Calculated properties

According to r2SCAN meta-GGA, Sc11TiO16 in I4/mmm (remark: the magnetic order is undecided) has a net moment of 0.0 μB/atom. According to r2SCAN+U, MgAlCrO4 in Imma has a net moment of 0.0 μB/atom. At the r2SCAN meta-GGA level, Na3Li2Ge3 in P6_3/mcm shows a net moment of 0.0 μB/atom. At the r2SCAN+rVV10 level, PClF4 in Cmcm shows a net moment of 0.0 μB/atom. According to r2SCAN+rVV10, BaCdGeS4 in Ama2 has a net moment of 0.0 μB/atom. According to r2SCAN+D4, Ge7S8 in Imm2 has a net moment of 0.0 μB/atom. According to r2SCAN meta-GGA, WMoB4 in R3m has a net moment of 0.0 μB/atom. At the revTPSS level, Sc2TaC2N in P-3m1 shows a net moment of 0.0 μB/atom. At the r2SCAN meta-GGA level, K4Ba2Y2Se6IBr in Pm shows a net moment of 0.0 μB/atom. According to r2SCAN+U, Ti3O5 in Cmcm has a net moment of 0.0 μB/atom. According to r2SCAN meta-GGA, RuSi3B4C3 in P3m1 (remark: the magnetic order is undecided) has a net moment of 0.0 μB/atom. According to r2SCAN+rVV10, Pb2MgS3 in P4/mmm has a net moment of 0.0 μB/atom. At the r2SCAN+U level, Mg3VO4 in I4/mmm shows a net moment of 0.0 μB/atom. At the r2SCAN+rVV10 level, Cu2SiTe3 in Cc shows a net moment of 0.0 μB/atom. According to r2SCAN meta-GGA, Ba3(PO4)2 in R-3m has a net moment of 0.0 μB/atom. According to r2SCAN+rVV10, KAlTe2 in I4/mcm has a net moment of 0.0 μB/atom. According to r2SCAN meta-GGA, RbAlSn2Ge3 in P4_2/mmc has a net moment of 0.0 μB/atom. At the HSE06 hybrid DFT level, Lu2Sn2O7 in Imma shows a net moment of 0.0 μB/atom. According to r2SCAN meta-GGA, Sc3GaZr3O12 in R3 has a net moment of 0.0 μB/atom. According to r2SCAN meta-GGA, Pb2Bi2O7 in Ima2 has a net moment of 0.0 μB/atom. At the r2SCAN+U level, Tl3CuO2 in P21/c shows a net moment of 0.0 μB/atom. At the HSEsol level, LuMgAuS3 in R3m shows a net moment of 0.0 μB/atom. According to r2SCAN+rVV10, MgBiSb2 in P2_1/m has a net moment of 0.0 μB/atom. At the r2SCAN+rVV10 level, Bi2O2Te in I4/mmm shows a net moment of 0.0 μB/atom.